DFT results

Crystal & Space group & System & Functional & Total spin moment per cell [Bohr magnetons] & Maximum local spin moment [Bohr magnetons] \\
\hline
AlGaS2Te & Imm2 & iodine-on-tellurium substitution (next to 2 Ga), 1 out of 6 & DFT (r2SCAN) & 0.999 & 0.160 \\